Calculated properties

Al2CS in P3m1, -0.8% biaxial strain in the (11-20) plane by SCAN => theoretical smallest direct gap 2.685 eV
Ni4Ti4Ge7 in No. 139 by DFT-PBE => energy of formation -0.51 eV/atom
Y2GaInN4 in No. 119, at the lattice parameters of Y2ScInN4 by AM05 (remark: doubtful) => hole mass (harmonic mean over directions) 0.391 m_e
InGaNSb in Cm, on the lattice of InAlNSb by rVV10 => theoretical band gap 0.00 eV
V2MoS6 in P42/mnm, at 5 GPa by PET-OMAD-S (machine-learned potential) => volume 16.2 Å³/atom
FeNiB in No. 46 by LDA (VWN) => density of states within about 0.2 eV of the Fermi level 0.827 states/eV per atom, spin polarisation near the Fermi level -33.72 %, largest spin moment on one atom 1.652 μB
TiWGe2Si2 in No. 5 by DFT-PBE => energy of formation -0.20 eV/atom
AlB5As6 in No. 189 by PBE+D3(BJ) => volume 18.5 Å³/atom
Fe (iron) in No. 225 by DFT-PBEsol => density of states within about 0.2 eV of the Fermi level 1.637 states/eV per atom, mean Fermi velocity 3.777 10⁵ m/s, spin polarisation near the Fermi level -8.26 %, shear modulus (Hill average) 188.6 GPa, Young's modulus (Hill average) 467.1 GPa, elastic constant C11 452.0 GPa; vs experiment: Fe (Im-3m): Young's modulus 197 GPa (298 K); Fe (α, bcc, Im-3m): shear modulus 84 GPa
ZnTiO3 (zinc metatitanate) in No. 167 by SevenNet-0 (machine-learned potential) => lowest optical phonon at the zone centre (negative if imaginary) -154.3 cm⁻¹
CaSrTi2O6 in P4/mmm, at 12 GPa by DFT (LDA) => volume 10.7 Å³/atom
Si2GeO6 in No. 21, ε_[100] = +0.8%, uniaxial by PBEsol+D3 => theoretical smallest direct gap 4.519 eV
Sr2HfNbO6 in No. 123 by MACE-MPA-0 (machine-learned potential) (remark: without LO-TO splitting) => top optical phonon 689 cm-1
Ge7Si5 in Cm by DFT-HSE06 => theoretical band gap 1.01 eV
HfSnTe4 in I-4 by PBE0@PBE => theoretical smallest direct gap 1.893 eV
TaWO4 in P-6m2 by DFT-PBEsol => density of states within about 0.2 eV of the Fermi level 0.491 states/eV per atom
SrSnCSe in No. 160, at a pressure of 2 GPa by SCAN => theoretical band gap 0.00 eV
Er2Co12P7 in No. 174 by DFT-PBE => volume 11.9 Å³/atom
InGaO3 II, ε_[0001] = +3%, uniaxial by MACE-MPA-0+D3(BJ) (machine-learned potential) => energy relative to the unstrained cell 6.149 meV/atom, uniaxial stress, positive in tension 5.603 GPa
TeMoO6 in No. 123, at the lattice parameters of WMoO6 by DFT-r2SCAN (remark: doubtful) => density of states within about 0.2 eV of the Fermi level 0.059 states/eV per atom
Fe4Ni in No. 69, -1.5% (001) biaxial strain by DFT (LDA) => density of states within about 0.2 eV of the Fermi level 1.138 states/eV per atom, spin polarisation near the Fermi level 9.67 %, largest spin moment on one atom 1.991 μB, energy relative to the unstrained cell 7.088 meV/atom, mean in-plane stress, positive in tension -7.390 GPa
V2H (divanadium hydride) in No. 141, +2% (100) biaxial strain by PET-MAD-S 1.6 (machine-learned potential) => energy relative to the unstrained cell 7.536 meV/atom, mean in-plane stress, positive in tension 6.139 GPa
Ca2TiRuO6 in No. 123 by DFT (LDA) => density 4.898 g/cm³, mean distance to the nearest neighbour 2.048 Å, lattice constant a 5.415 Å, lattice constant c 3.758 Å, mean distance from the Ca site to its 12 nearest neighbours 2.691 Å
Sc2YN3 in No. 164, -1% (0001) biaxial strain by DFT-PBEsol => density of states within about 0.2 eV of the Fermi level 0.032 states/eV per atom, energy relative to the unstrained cell 3.582 meV/atom, mean in-plane stress, positive in tension -4.545 GPa